Calculated properties

wurtzite AlN [P63mc], Pb on Al's site, charge -1, no free-carrier scattering, averaged over directions; r²SCAN + T-matrix and Boltzmann transport (remark: this method missed its lab check on dopants that give free carriers; the defect's scattering is probably a little low); threshold defect concentration (10% decrease in lattice thermal conductivity κ$_{lat}$, 300 K) 1.2e+18 per cm³; threshold defect concentration (50% decrease in lattice thermal conductivity κ$_{lat}$, 300 K) 2.7e+19 per cm³